First-principles data

Crystal & Case & Theory & Remark & 300 K lattice thermal conductivity k⊥c [W m⁻¹ K⁻¹] & κL ∥ c at 300 K [W m⁻¹ K⁻¹] \\
\hline
4H-carborundum & Mo_i, 4H polytype, neutral, 1e20 defects/cm³ & HSE06 (partly with r2SCAN force constants) + T-matrix and Boltzmann transport & the same calculation in r2SCAN missed its lab check; from a small supercell, whose images affect the defect strongly & 158 & 144 \\